Computed values

ZnLaPt2Al2 (P-3m1) by hybrid DFT (HSE06) => calculated bandgap energy 0.0 eV